{"formula": "Ga1 Pt1 Sr1", "sg": "P-6m2", "xc": "WC", "density of states within about 0.2 eV of the Fermi energy [states/eV per atom]": 0.583, "mean carrier speed at the Fermi energy [10⁵ m/s]": 5.552}